Computed values

transition-state theory on RPBE//r2SCAN+rVV10 gives the reaction O-H* + O-Mg(EtCp)* → (O)2Mg* + EtCpH (later ligand exchange; following O-H* + Mg(EtCp)2 → O-Mg(EtCp)* + EtCpH; the grafted Mg is bonded to one O and one OH of the surface) on OH-functionalized amorphous SiO$_2$ (4.1 groups/nm²) (simulation box cross-sectional area: 1.45 nm2) (remark: r2SCAN+rVV10 missed its lab check on barriers; one patch of a glass that a learned potential made; the products lie above the transition state; this method's largest rise lies between other states) a log10 of the unimolecular rate constant in s⁻¹ from the start of the path, 100 °C of 6.8, a log10 of the unimolecular rate constant in s⁻¹ from the start of the path, 200 °C of 8.1, a log10 of the unimolecular rate constant in s⁻¹ from the start of the path, 300 °C of 8.9 and a log10 of the unimolecular rate constant in s⁻¹ from the start of the path, 400 °C of 9.5.

transition-state theory on rev-vdW-DF2//r2SCAN+rVV10 gives the reaction Si(SiH3)4(g) + H* → Si(SiH3)3* + SiH4(g) (exchange with a surface group; the two bonds swap partners) at a surface Si atom on hydrogen-terminated Si(111) surface (slab model with a 1.15 nm² lateral cell) (remark: not checked against measurements) a base-10 logarithm of the rate constant (s⁻¹) at 400 °C, with the adsorbed state as the initial state of -6.5, a base-10 logarithm of the rate constant (s⁻¹) at 600 °C, with the adsorbed state as the initial state of -2.1, a base-10 logarithm of the rate constant (s⁻¹) at 800 °C, with the adsorbed state as the initial state of 0.7 and a base-10 logarithm of the rate constant (s⁻¹) at 1000 °C, with the adsorbed state as the initial state of 2.6.

transition-state theory on r2SCAN+rVV10 predicts that the etch step (*Ge)2(*GeH)Ge(OH) + HCl(g) → (*Ge)2GeCl(OH) + *GeH2 (HCl breaking the Ge-Ge dimer bond) on Ge(100)-(2×1), with one OH and one H on each dimer, and every OH on the same side of the row (at the Ge that starts bonded to O at 1.80, Ge at 2.44, Ge at 2.45 and Ge at 2.51 Å, whose 2.51 Å bond breaks, 1.28 nm² cell) (remark: this method missed its lab check on barriers; a higher saddle may lie on the way; a lower path may exist; a proton is already shared or passed in the adsorbed state) has a log10 of the forward rate constant (s⁻¹) at 25 °C, starting from the adsorbed reactant of -12.3, a log10 of the forward rate constant (s⁻¹) at 250 °C, starting from the adsorbed reactant of -1.2 and a log10 of the forward rate constant (s⁻¹) at 600 °C, starting from the adsorbed reactant of 4.7.